First-principles data

With DFT (PBE), we obtain for the neutral point defect Ga_i in ZB GaAs (As-rich environment, 32 atoms per supercell) a formation energy of 3.47 eV.
With DFT-LDA, we obtain for the neutral point defect Ta_i in hexagonal TaMoSe4 in P-6m2 (pure-element reservoirs, 24-atom supercell) (remark: doubtful: it includes the strain energy of another functional's geometry) a formation energy of 0.90 eV.
With DFT (PBE), we obtain for the neutral point defect H_i in monoclinic Ta4NbC5 in C2/m (pure-element reservoirs, 30-atom supercell) (remark: doubtful: it includes the strain energy of another functional's geometry) a formation energy of 2.03 eV.
With DFT (PBE), we obtain for the neutral point defect O_i in tetragonal Pb2TiSnO6 in I4mm (pure-element reservoirs, 30-atom supercell) (remark: doubtful: it includes the strain energy of another functional's geometry) a formation energy of 3.80 eV.